First-principles data

Ca2SiTe4 (Imma), Imma order with 46% unlike pairs by DFT-LDA (remark: doubtful: it includes the strain energy of another functional's geometry) → ΔE vs. Cmmm order 120.0 meV/atom
Zn₂PtO₄ (Imma), Imma-ordered, unlike-pair fraction 46% by HSE (remark: doubtful: it includes the strain energy of another functional's geometry) → ΔE vs. Cmmm order 226.2 meV/atom